Simulation summary

At the r2SCAN level, neutral H at an interstitial site in Y<sub>4</sub>InSe<sub>3</sub> (space group I4/mmm) (32-atom cell, from the pure elements) shows a formation energy of 0.24 eV.